DFT results

Formula & Symmetry & Functional & Optical absorption edge at 1 μm⁻¹ (direct transitions only) [eV] & Calculated absorption edge offset above E$_g$ [eV] & Optical absorption edge at 10 μm⁻¹ (direct transitions only) [eV] & Coefficient of direct absorption for 589 nm light [per μm] & η$_{max}$ of an ideal 0.5 μm thick solar cell (direct transitions only) [%] \\
\hline
triclinic NaI·2H$_2$O & P$\bar{1}$, No. 2 & r2SCAN+rVV10 shifted to the HSE06 gap & 5.02 & 0.08 & 5.77 & 0.00 & 0.0 \\
κ-gallium(III) oxide & Pna2$_1$, No. 33 & r2SCAN shifted to the HSE06 gap & 4.35 & 0.06 & 5.56 & 0.00 & 0.0 \\
ZnAlF5·2H2O & Imma & r2SCAN shifted to the HSE06 gap & 7.89 & 0.31 & 9.48 & 0.00 & 0.0 \\
HgH4TeO6 & Pna21 & r2SCAN+rVV10 shifted to the HSE06 gap & 4.54 & 0.53 & 5.53 & 0.00 & 0.0 \\
triclinic Ca$_4$NiCo$_3$Si$_8$O$_{24}$ & P1, No. 1 & r2SCAN+U shifted to the HSE06 gap & 4.99 & 0.24 & 7.16 & 0.00 & 0.0 \\
triclinic C$_8$H$_8$O$_2$ & P$\bar{1}$, No. 2 & r2SCAN+rVV10 shifted to the HSE06 gap & 4.22 & 0.16 & 4.48 & 0.00 & 0.0 \\
monoclinic Cs$_3$CuF$_6$ & C2/m, No. 12 & r2SCAN shifted to the HSE06 gap & 4.23 & 0.01 & 4.23 & 0.00 & 0.0 \\
triclinic C$_6$H$_{12}$CoN$_8$O$_8$ & P$\bar{1}$, No. 2 & r2SCAN+rVV10 shifted to the HSE06 gap & 4.26 & 0.46 & 4.34 & 0.00 & 0.0 \\
monoclinic TlCuGaF$_6$ & C2, No. 5 & r2SCAN shifted to the HSE06 gap & 4.15 & 0.03 & 6.94 & 0.00 & 0.0 \\
monoclinic Th(AsO$_4$)F & C2/m, No. 12 & r2SCAN shifted to the HSE06 gap & 7.08 & 0.58 & 7.51 & 0.00 & 0.0 \\
orthorhombic Ra(H$_2$PO$_2$)$_2$ & Ccce, No. 68 & r2SCAN+rVV10 shifted to the HSE06 gap & 7.12 & 0.90 & 7.43 & 0.00 & 0.0 \\
monoclinic CdGeI$_4$ & C2/m, No. 12 & r2SCAN+rVV10 shifted to the HSE06 gap & 2.93 & 0.25 & 3.29 & 0.00 & 4.8 \\
tetragonal CaSnF$_4$ & P4/mmm, No. 123 & r2SCAN shifted to the HSE06 gap & 5.04 & 0.50 & 5.14 & 0.00 & 0.0 \\
C13H10O5 & P-1 & r2SCAN+rVV10 shifted to the HSE06 gap & 3.97 & 0.12 & 4.75 & 0.00 & 0.1 \\
monoclinic CaZr(PO$_4$)$_2$ & C2/m, No. 12 & r2SCAN shifted to the HSE06 gap & 5.68 & 0.15 & 6.42 & 0.00 & 0.0 \\
monoclinic Co$_2$ClF$_3$ & C2/m, No. 12 & r2SCAN+U+rVV10 shifted to the HSE06 gap & 4.99 & 0.25 & 5.96 & 0.00 & 0.0 \\